Q: What does r2SCAN+rVV10 give for Cu3GeTe4 (I-42m)?
A: The ΔHf is -0.12 eV atom⁻¹.

Task: estimate the r2SCAN+rVV10 with HSE06 band edges result for the tetragonal BaHBr(001)/cubic Ge(100) heterojunction.
Answer: hole barrier from BaHBr into Ge -2.40 eV and electron barrier from Ge into BaHBr 1.01 eV

Task: estimate the r2SCAN+rVV10 result for orthorhombic NiB(111)/hexagonal MnTe(10-12).
Answer: shortest film–substrate distance 2.27 Å and interface dipole 0.922 eV

Q: What does r2SCAN+rVV10 give for single-layer HfS2/In(101)?
A: The work of adhesion W_adh for rigid separation is 0.498 J/m2, the interfacial separation d_int is 3.00 Å, the contact work function is 3.91 eV and the ΔE_vac on adding the sheet is 1.14 eV.